First-principles data

| compound | case | method | result |
|---|---|---|---|
| EtI adsorbed on bare Cu(111) | coverage 1.14 per nm², intact | rev-vdW-DF2 | shortest bond from adsorbate I to surface Cu 2.76 Å |
| EtI adsorbed on bare Cu2O(111) | non-dissociative adsorption, θ = 0.81 nm⁻² | r2SCAN+rVV10 | shortest bond from adsorbate I to surface Cu 2.45 Å; largest change in I-C bond length on adsorption 0.032 Å; largest change in C-H bond length on adsorption 0.006 Å; largest change in C-C bond length on adsorption -0.005 Å |